Simulation summary

formula & case & method & remark & shortest distance from the molecule's C to an inhibitor's H [angstrom] & elevation of the precursor's Hf above the highest non-hydrogen atom of the undisturbed layer [angstrom] & net Bader charge of the adsorbed molecule [e] \\
\hline
a-HfO$_2$ slab with 6.7 surface OH per nm² & dichlorobis(cyclopentadienyl)hafnium adsorbed on a full inhibitor layer of butanethiol (bound by BuSH + OH* → C4H9S* + H2O; 3.3 per nm²), less one molecule per cell,, simulation cell cross-section 1.19 nm² & r²SCAN+rVV10 & one patch of a glass that a learned potential made & 2.45 & 1.9 & 0.00 \\